Simulation summary

Formula, Symmetry, System, Method, Remark, Calculated band gap [eV], measured
SnPt3S3Se5, Pm, -1% biaxial strain in the (001) plane, HSE06+D3(BJ), -, 0.97, -
CuAg5As2S8, "C2, No. 5", pressure: 1.5 GPa, r2SCAN, -, 0.69, -
Ba2AlSbO6, "Fm-3m, No. 225", in the Sr2AlSbO6 lattice, PBEsol, -, 2.25, -
ordered PtS1.5Te0.5, "P-1, No. 2", pressure: 1 GPa, PBEsol, -, 0.00, -
W8Co, "I4/mmm, No. 139", -, PBEsol+DMFT, -, 0.00, -
Li2ScGaSe2Te2, "P1, No. 1", -, revPBE0, -, 2.58, -
Y2S2Se, "C2/m, No. 12", -, HSE06, -, 2.24, -
AuBiF6, "Fm-3m, No. 225", -, r2SCAN, doubtful, 0.00, -
Hf4BP3, "Pm-3m, No. 221", pressure: 3 GPa, PBEsol+SOC, -, 0.00, -
CdHg3Zn4Se8, "P3m1, No. 156", -, GW (G₀W₀@r2SCAN), -, 0.52, -
HfPtSi, P-62m, on the lattice of TiPtSi, LAK, -, 0.00, -
ditantalum silicide, "I4/mcm, No. 140", +1.6% uniaxial deformation along [100], PBEsol, -, 0.00, "unstrained Ta2Si (I4/mcm): band gap = 0 eV (metallic, no gap)"
Pb3Au2Zn2P4, P-3m1, +2.4% shear strain between [11-20] and [0001], HSE06, -, 0.00, -
TiSnPtS6, "P-31c, No. 163", in the HfSnPtS6 lattice, rev-vdW-DF2, -, 0.43, -
Bi2Te3O10, "C2/c, No. 15", -, DSH, -, 4.95, -
In2Ga2ZnCuO8, "Pm, No. 6", -, PBEsol, -, 0.00, -